DFT results

baddeleyite-type HfO2, vanadium substitutional on Hf, charge -1, spin 1, about C1 symmetry, nucleus: Hf with 7 O at 2.04 to 2.25 Å, 3.4 Å from the atom with the most spin; HSE06 (remark: hardly checked against measurements for such a metal; the isotropic part lacks core polarization); ¹⁷⁷Hf isotropic hyperfine parameter a_iso 2.54 MHz; dipolar ¹⁷⁷Hf hyperfine coupling constant T (A∥ = a_iso + 2T) 0.14 MHz